DFT results

the reaction cyclo[C(CH3)N(CH3)SiHN(CH3)]* → cyclo[C(CH3)N(CH3)SiN(CH3)]* + H* on Ni(111)
functional: rev-vdW-DF2
remark: this method missed its lab check; the barrier may be far too high, as the top wasn't joined to the reactant; no saddle, as the path falls straight to the products
proposed-path barrier height above the adsorbed initial state: 0.31 eV

reaction Al(C2H5)2(dmap)* → Al(C2H5)2* + dmap* on Al-terminated θ-CuAl2(001), dmap: 1-dimethylamino-2-propoxide
functional: r2SCAN+rVV10//rev-vdW-DF2
remark: the same calculation in rev-vdW-DF2 missed its lab check; no saddle, and the path may rise further
proposed-path barrier height above the adsorbed initial state: 0.83 eV
energy of the highest point on the proposed path relative to the gas-phase reactant: -1.10 eV

SiH₃Cl* dissociation into SiH₂Cl* and H* on Si-terminated NbSi₂(101̄2) with 9.1 preadsorbed Cl atoms per nm², in-plane cell area 1.53 nm²
functional: r2SCAN+rVV10//rev-vdW-DF2
remark: the same calculation in rev-vdW-DF2 missed its lab check on clean surfaces' barriers; the surface itself rearranges; the layer rearranges into a lower form than its reference; an adsorbed state may be short-lived; the layer has a lower arrangement that the search missed; counts from the reactant's rearranged layer; the top may be too high, as its layer is in a higher form than the reactant's; the search may have missed a lower arrangement of the layer; may include a further rebuilding of the surface; the barrier may be far too high, as the top wasn't joined to the reactant; no saddle, as the path falls straight to the products
proposed-path barrier height above the adsorbed initial state: 0.49 eV